Calculated properties

tetragonal Ta2Co2AlSb (space group I-42d) was studied in r²SCAN+rVV10, where its rigidity modulus equals 107 GPa and its Young's modulus equals 270 GPa.
cubic Co4GeSi7 (space group P-43m) was studied in r2SCAN, where its rigidity modulus equals 74 GPa and its Young's modulus equals 197 GPa.
Within r2SCAN, hexagonal Nb7Ru6B8 (space group P6/m) is found to have a rigidity modulus of 170 GPa and a Young's modulus of 426 GPa.
Se4S (space group C2) was studied in r2SCAN, where its rigidity modulus equals 7 GPa and its Young's modulus equals 18 GPa.
Within r²SCAN+rVV10, rhombohedral Ca2Mg(CN2)3 (space group R-3c) is found to have a rigidity modulus of 21 GPa and a Young's modulus of 58 GPa.
Within r2SCAN, hexagonal Ca2PtSi3 (space group P6/mmm) is found to have a rigidity modulus of 55 GPa and a Young's modulus of 134 GPa.
Within r2SCAN, NaLa2TaO6 (space group P21/c) is found to have a rigidity modulus of 56 GPa and a Young's modulus of 143 GPa.
Within r²SCAN+rVV10, KAlTi2N4 (space group R-3m) is found to have a rigidity modulus of 114 GPa and a Young's modulus of 285 GPa.